DFT results

## Nb11Ru (Immm)
GGA-PBEsol results
Debye temperature ΘD from the average sound velocity: 280.9 K